* Ga6Sr in P4/mmm: r2SCAN unit-cell parameter a 4.335 angstrom, c-axis length 7.757 angstrom, density 5.764 g/cm^3, nearest-neighbor distance averaged over all atoms 2.596 angstrom
* TlMgSbBr6 in P312, at 0.5 GPa: HSE06 unit-cell parameter a 7.080 angstrom, c-axis length 7.215 angstrom, density 4.399 g/cm^3, nearest-neighbor distance averaged over all atoms 2.762 angstrom, min. Sb–1NN distance 2.800 angstrom, longest Sb bond length in the first coordination shell 2.800 angstrom
* Al8Fe4Zr in I4/mmm, at 5 gigapascals: r2SCAN unit-cell parameter a 8.495 angstrom, c-axis length 4.897 angstrom, density 4.985 g/cm^3, nearest-neighbor distance averaged over all atoms 2.524 angstrom, mean distance d_avg of the 20 nearest atoms from the Zr site 3.098 angstrom [experiment: Al8Fe4Zr (I4/mmm) at ambient pressure: a = 8.631, c = 5.015 Å]
* Si9C7 in P3m1, at 8 gigapascals: r²SCAN+rVV10 unit-cell parameter a 2.814 angstrom, c-axis length 24.56 angstrom, density 3.322 g/cm^3, nearest-neighbor distance averaged over all atoms 1.866 angstrom, min. C–1NN distance 1.529 angstrom, longest C bond length in the first coordination shell 1.889 angstrom
* InCs2Sb in P21/m: HSE06 unit-cell parameter a 7.901 angstrom, b-axis lattice constant 4.665 angstrom, c-axis length 11.40 angstrom, density 4.171 g/cm^3, nearest-neighbor distance averaged over all atoms 3.426 angstrom, cell angle beta (conventional cell) 107.8 degrees
* Ni8Ir in I4/mmm: r2SCAN unit-cell parameter a 7.482 angstrom, c-axis length 3.552 angstrom, density 11.05 g/cm^3, nearest-neighbor distance averaged over all atoms 2.473 angstrom
* Mg2AgO6I in R3, R3 order with 100% unlike pairs: r2SCAN unit-cell parameter a 5.294 angstrom, c-axis length 14.49 angstrom, density 5.373 g/cm^3, nearest-neighbor distance averaged over all atoms 1.960 angstrom
* AlPt7 in Fm-3m, at 6 gigapascals: r2SCAN unit-cell parameter a 7.781 angstrom, density 19.63 g/cm^3, nearest-neighbor distance averaged over all atoms 2.751 angstrom, min. Pt–1NN distance 2.751 angstrom, longest Pt bond length in the first coordination shell 2.751 angstrom, relative change in volume ΔV/V0 -2.175 %
* HgCdSSe in Ima2, biaxially strained by +3% in the (001) plane: r2SCAN unit-cell parameter a 8.795 angstrom, b-axis lattice constant 8.785 angstrom, c-axis length 11.52 angstrom, density 6.328 g/cm^3, nearest-neighbor distance averaged over all atoms 2.602 angstrom, min. Hg–1NN distance 2.594 angstrom
* HfTi3Sn2 in P-6m2: r2SCAN unit-cell parameter a 4.825 angstrom, c-axis length 5.701 angstrom, density 8.085 g/cm^3, nearest-neighbor distance averaged over all atoms 2.801 angstrom
* CClN in I4mm, at 1.5 gigapascals: HSE06+D3 unit-cell parameter a 4.738 angstrom, c-axis length 5.550 angstrom, density 1.638 g/cm^3, nearest-neighbor distance averaged over all atoms 1.304 angstrom, min. Cl–1NN distance 1.599 angstrom, longest Cl bond length in the first coordination shell 1.599 angstrom
* BiTi2Sb3 in Fmm2: r2SCAN unit-cell parameter a 5.837 angstrom, b-axis lattice constant 9.643 angstrom, c-axis length 9.526 angstrom, density 8.300 g/cm^3, nearest-neighbor distance averaged over all atoms 2.929 angstrom, min. Bi–1NN distance 2.941 angstrom
* CdVBr4 in C2/m, parallel spins: rVV10 unit-cell parameter a 13.97 angstrom, b-axis lattice constant 3.937 angstrom, c-axis length 6.922 angstrom, density 4.834 g/cm^3, nearest-neighbor distance averaged over all atoms 2.689 angstrom
* GeSi8C in R3m: r2SCAN unit-cell parameter a 3.728 angstrom, c-axis length 45.84 angstrom, density 2.793 g/cm^3, nearest-neighbor distance averaged over all atoms 2.220 angstrom, min. C–1NN distance 1.902 angstrom, longest C bond length in the first coordination shell 1.902 angstrom
* MoBr4 in C2/m, +0.8% uniaxial strain along [001]: r²SCAN+rVV10 unit-cell parameter a 12.20 angstrom, b-axis lattice constant 6.928 angstrom, c-axis length 8.675 angstrom, density 5.069 g/cm^3, nearest-neighbor distance averaged over all atoms 2.506 angstrom, min. Br–1NN distance 2.459 angstrom
* C4H12F4O2S2Sn2 in P-1, at 4.5 GPa: r²SCAN+rVV10 unit-cell parameter a 5.111 angstrom, b-axis lattice constant 7.261 angstrom, c-axis length 7.318 angstrom, density 3.204 g/cm^3, nearest-neighbor distance averaged over all atoms 1.378 angstrom